- hexagonal Ba3SeTe2 (P-6m2): GLLB-SC effective mass of electrons 0.54 m_0